When AlInGa₄As₆ (C222, orthorhombic) is calculated with GGA-PBE, the calculated density is 4.902 g/cc, the nearest-neighbor distance averaged over all atoms is 2.501 angstrom, the length of lattice vector a is 5.814 angstrom, the unit-cell parameter b is 17.45 angstrom, the c-axis lattice parameter is 5.813 angstrom and the mean nearest-neighbour (NN) distance of indium for a coordination number of 4 is 2.636 angstrom.
When Hf₄AlNbC₆ (C2, monoclinic) is calculated with GGA-PBE, the calculated density is 10.48 g/cc, the nearest-neighbor distance averaged over all atoms is 2.265 angstrom, the length of lattice vector a is 5.590 angstrom, the unit-cell parameter b is 9.711 angstrom, the c-axis lattice parameter is 5.603 angstrom and the lattice parameter β (conventional cell) is 109.3 °.
We ran GGA-PBE on Na₂InAgH₄O₄ (I4̄2m, tetragonal) and found that its calculated density is 3.724 g/cc, its nearest-neighbor distance averaged over all atoms is 1.483 angstrom, its length of lattice vector a is 6.798 angstrom, its c-axis lattice parameter is 6.497 angstrom, its mean nearest-neighbour (NN) distance of indium for a coordination number of 14 is 2.846 angstrom and its mean nearest-neighbour (NN) distance of silver for a coordination number of 14 is 2.812 angstrom.
We ran GGA-PBEsol on Na2BrCl (P4/mmm) and found that its calculated density is 2.796 g/cc, its nearest-neighbor distance averaged over all atoms is 2.881 angstrom, its mean nearest-neighbour (NN) distance of bromine for a coordination number of 6 is 2.883 angstrom and its mean nearest-neighbour (NN) distance of chlorine for a coordination number of 6 is 2.883 angstrom.
When HfNi4AsP (Cmmm) is calculated with r²SCAN, the calculated density is 9.880 g/cc, the nearest-neighbor distance averaged over all atoms is 2.314 angstrom, the length of lattice vector a is 9.820 angstrom, the unit-cell parameter b is 9.840 angstrom, the c-axis lattice parameter is 3.612 angstrom and the mean nearest-neighbour (NN) distance of arsenic for a coordination number of 6 is 2.332 angstrom.
When Ga2Sb2SeSTe4 (Imm2) is calculated with GGA-PBEsol, the calculated density is 6.402 g/cc, the nearest-neighbor distance averaged over all atoms is 2.855 angstrom, the length of lattice vector a is 4.097 angstrom, the unit-cell parameter b is 5.982 angstrom, the c-axis lattice parameter is 21.26 angstrom and the mean nearest-neighbour (NN) distance of selenium for a coordination number of 6 is 3.053 angstrom.
We ran GGA-PBE on Be₃La₂AsP₃ (P6̄m2, hexagonal) and found that its calculated density is 3.838 g/cc, its nearest-neighbor distance averaged over all atoms is 2.340 angstrom, its length of lattice vector a is 7.500 angstrom, its c-axis lattice parameter is 4.199 angstrom, its mean nearest-neighbour (NN) distance of phosphorus for a coordination number of 2 is 2.170 angstrom and its mean nearest-neighbour (NN) distance of arsenic for a coordination number of 2 is 2.129 angstrom.
When LuAl₂GaO₆ (Cm, monoclinic) is calculated with GGA-PBE, the calculated density is 5.717 g/cc, the nearest-neighbor distance averaged over all atoms is 1.841 angstrom, the length of lattice vector a is 12.64 angstrom, the unit-cell parameter b is 3.143 angstrom, the c-axis lattice parameter is 5.903 angstrom and the lattice parameter β (conventional cell) is 102.3 °.
When CaZrO₃ (Imma, orthorhombic) is calculated with GGA-PBE, the calculated density is 4.455 g/cc, the nearest-neighbor distance averaged over all atoms is 2.152 angstrom, the length of lattice vector a is 5.800 angstrom, the unit-cell parameter b is 8.081 angstrom, the c-axis lattice parameter is 5.703 angstrom and the mean nearest-neighbour (NN) distance of zirconium for a coordination number of 6 is 2.109 angstrom. When CaZrO3 (perovskite type, Pnma) is measured, the density is 4.621 g/cm³ (X-ray cell volume).
When MgCdHg₃ZnTe₆ (P1, triclinic) is calculated with LDA, the calculated density is 6.761 g/cc, the nearest-neighbor distance averaged over all atoms is 2.702 angstrom, the length of lattice vector a is 7.385 angstrom, the unit-cell parameter b is 7.761 angstrom, the c-axis lattice parameter is 7.764 angstrom and the mean nearest-neighbour (NN) distance of cadmium for a coordination number of 4 is 2.773 angstrom.
When B₄PN₃ (Cm, monoclinic) is calculated with LDA, the calculated density is 3.393 g/cc, the nearest-neighbor distance averaged over all atoms is 1.614 angstrom, the length of lattice vector a is 10.14 angstrom, the unit-cell parameter b is 2.684 angstrom, the c-axis lattice parameter is 4.713 angstrom and the lattice parameter β (conventional cell) is 117.5 °.
When Pb₄SeS₃ (Pm3̄m, cubic) is calculated with GGA-PBEsol, the calculated density is 7.889 g/cc, the nearest-neighbor distance averaged over all atoms is 2.978 angstrom, the length of lattice vector a is 5.956 angstrom, the mean nearest-neighbour (NN) distance of sulfur for a coordination number of 6 is 2.978 angstrom and the mean nearest-neighbour (NN) distance of selenium for a coordination number of 6 is 2.978 angstrom.
When CsKPbO₃ (P2₁/m, monoclinic) is calculated with GGA-PBEsol, the calculated density is 5.827 g/cc, the nearest-neighbor distance averaged over all atoms is 2.337 angstrom, the length of lattice vector a is 6.420 angstrom, the unit-cell parameter b is 6.058 angstrom, the c-axis lattice parameter is 6.818 angstrom and the lattice parameter β (conventional cell) is 113.3 °.
We ran GGA-PBE on FeCoPtPdNi8 (Pm) and found that its calculated density is 10.36 g/cc, its nearest-neighbor distance averaged over all atoms is 2.466 angstrom, its length of lattice vector a is 5.131 angstrom, its unit-cell parameter b is 3.592 angstrom, its c-axis lattice parameter is 8.097 angstrom and its lattice parameter β (conventional cell) is 107.9 °.
We ran GGA-PBEsol on Be₂Pb₂As₃P (R3m, rhombohedral) and found that its calculated density is 6.343 g/cc, its nearest-neighbor distance averaged over all atoms is 2.379 angstrom, its length of lattice vector a is 3.957 angstrom, its c-axis lattice parameter is 39.85 angstrom, its mean nearest-neighbour distance of As is 2.296 angstrom and its mean nearest-neighbour distance of P is 2.305 angstrom.
We ran GGA-PBEsol on CoNiTi2O6 (R3) (remark: not the ground state) and found that its calculated density is 5.201 g/cc, its nearest-neighbor distance averaged over all atoms is 1.902 angstrom, its length of lattice vector a is 5.008 angstrom, its c-axis lattice parameter is 13.64 angstrom, its mean nearest-neighbour (NN) distance of cobalt for a coordination number of 6 is 2.058 angstrom and its mean nearest-neighbour (NN) distance of nickel for a coordination number of 6 is 2.041 angstrom.
When Zr2Co2BiSb (P-4m2) is calculated with GGA-PBE, the calculated density is 8.969 g/cc, the nearest-neighbor distance averaged over all atoms is 2.659 angstrom, the mean nearest-neighbour (NN) distance of bismuth for a coordination number of 4 is 2.691 angstrom and the mean nearest-neighbour (NN) distance of antimony for a coordination number of 4 is 2.643 angstrom.
When Ga₄Sb₃As (P4̄3m, cubic) is calculated with GGA-PBE, the calculated density is 5.259 g/cc, the nearest-neighbor distance averaged over all atoms is 2.596 angstrom, the length of lattice vector a is 6.101 angstrom, the mean nearest-neighbour (NN) distance of arsenic for a coordination number of 4 is 2.549 angstrom and the mean nearest-neighbour (NN) distance of antimony for a coordination number of 4 is 2.674 angstrom.
When TaNbO₅ (Pmc2₁, orthorhombic) is calculated with r²SCAN, the calculated density is 4.869 g/cc, the nearest-neighbor distance averaged over all atoms is 1.855 angstrom, the length of lattice vector a is 3.557 angstrom, the c-axis lattice parameter is 12.16 angstrom, the mean nearest-neighbour (NN) distance of tantalum for a coordination number of 5 is 1.928 angstrom and the mean nearest-neighbour (NN) distance of niobium for a coordination number of 5 is 1.926 angstrom.
When ZnCdTe₂ (Pm, monoclinic) is calculated with GGA-PBEsol, the calculated density is 5.806 g/cc, the nearest-neighbor distance averaged over all atoms is 2.684 angstrom, the mean nearest-neighbour (NN) distance of zinc for a coordination number of 4 is 2.648 angstrom and the mean nearest-neighbour (NN) distance of cadmium for a coordination number of 4 is 2.795 angstrom.
When Ni₂GeO₄ (Fd3̄m, cubic) is calculated with GGA-PBE, the calculated density is 5.869 g/cc, the nearest-neighbor distance averaged over all atoms is 1.887 angstrom, the length of lattice vector a is 8.315 angstrom and the mean nearest-neighbour (NN) distance of germanium for a coordination number of 4 is 1.813 angstrom. Experiment gives it a = 8.22 Å (spinel).
We ran r²SCAN on Sc₃Al₂InN₆ (Cm, monoclinic) and found that its calculated density is 4.980 g/cc, its nearest-neighbor distance averaged over all atoms is 2.097 angstrom, its length of lattice vector a is 16.08 angstrom, its unit-cell parameter b is 3.114 angstrom, its c-axis lattice parameter is 5.470 angstrom and its lattice parameter β (conventional cell) is 109.3 °.
When Al₃In₅Ga₂As₁₀ (Pm, monoclinic) is calculated with r²SCAN, the calculated density is 5.023 g/cc, the nearest-neighbor distance averaged over all atoms is 2.506 angstrom, the length of lattice vector a is 7.205 angstrom, the unit-cell parameter b is 4.169 angstrom, the c-axis lattice parameter is 17.16 angstrom and the lattice parameter β (conventional cell) is 98.03 °.
We ran r²SCAN on Sn3SiGe2O12 (P2) and found that its calculated density is 4.149 g/cc, its nearest-neighbor distance averaged over all atoms is 1.760 angstrom, its length of lattice vector a is 5.110 angstrom, its unit-cell parameter b is 5.730 angstrom, its c-axis lattice parameter is 9.878 angstrom and its lattice parameter β (conventional cell) is 93.23 °.
When MoWReS₆ (Cm, monoclinic) is calculated with PBE+D3(BJ), the calculated density is 7.120 g/cc, the nearest-neighbor distance averaged over all atoms is 2.397 angstrom, the length of lattice vector a is 16.26 angstrom, the unit-cell parameter b is 3.143 angstrom, the c-axis lattice parameter is 6.272 angstrom and the lattice parameter β (conventional cell) is 106.6 °.
When Hf₂SnSiO₈ (P1̄, triclinic) is calculated with GGA-PBE, the calculated density is 8.271 g/cc, the nearest-neighbor distance averaged over all atoms is 1.909 angstrom, the length of lattice vector a is 5.007 angstrom, the unit-cell parameter b is 5.020 angstrom, the c-axis lattice parameter is 5.069 angstrom and the mean nearest-neighbour (NN) distance of tin for a coordination number of 6 is 2.093 angstrom.
We ran GGA-PBEsol on LiCu₂VS₄ (P4̄2m, tetragonal) and found that its calculated density is 3.095 g/cc, its nearest-neighbor distance averaged over all atoms is 2.245 angstrom, its length of lattice vector a is 5.321 angstrom, its c-axis lattice parameter is 5.936 angstrom, its mean nearest-neighbour (NN) distance of copper for a coordination number of 4 is 2.275 angstrom and its mean nearest-neighbour (NN) distance of lithium for a coordination number of 4 is 2.456 angstrom.
When Ti₃F₆Br₄Cl₂ (C2/m, monoclinic) is calculated with PBE+D3(BJ), the calculated density is 2.972 g/cc, the nearest-neighbor distance averaged over all atoms is 2.108 angstrom, the length of lattice vector a is 8.727 angstrom, the unit-cell parameter b is 15.84 angstrom, the c-axis lattice parameter is 5.520 angstrom and the lattice parameter β (conventional cell) is 108.4 °.
We ran r²SCAN on Mg6SbAs3 (R-3m) and found that its calculated density is 3.319 g/cc, its nearest-neighbor distance averaged over all atoms is 2.679 angstrom, its length of lattice vector a is 9.013 angstrom, its c-axis lattice parameter is 10.50 angstrom, its mean nearest-neighbour (NN) distance of arsenic for a coordination number of 6 is 2.679 angstrom and its mean nearest-neighbour (NN) distance of antimony for a coordination number of 6 is 2.841 angstrom.
We ran r²SCAN on Li₈SeS₃O₁₆ (P1, triclinic) and found that its calculated density is 2.416 g/cc, its nearest-neighbor distance averaged over all atoms is 1.634 angstrom, its length of lattice vector a is 4.992 angstrom, its unit-cell parameter b is 8.274 angstrom, its c-axis lattice parameter is 8.504 angstrom and its mean nearest-neighbour (NN) distance of sulfur for a coordination number of 4 is 1.481 angstrom.
We ran GGA-PBEsol on AlGaB₂P₄ (P4̄2m, tetragonal) and found that its calculated density is 3.226 g/cc, its nearest-neighbor distance averaged over all atoms is 2.106 angstrom, its length of lattice vector a is 4.905 angstrom, its c-axis lattice parameter is 5.182 angstrom, its mean nearest-neighbour (NN) distance of gallium for a coordination number of 4 is 2.305 angstrom and its mean nearest-neighbour (NN) distance of boron for a coordination number of 4 is 2.041 angstrom.
When MnSeO₄ (Cmcm, orthorhombic) is calculated with r²SCAN, the calculated density is 4.169 g/cc, the nearest-neighbor distance averaged over all atoms is 1.727 angstrom, the length of lattice vector a is 5.574 angstrom, the unit-cell parameter b is 8.351 angstrom, the c-axis lattice parameter is 6.774 angstrom and the mean nearest-neighbour (NN) distance of selenium for a coordination number of 4 is 1.659 angstrom. Measurements on it find a density of 4.311 g/cm³ (α, NiSO4 type, X-ray density).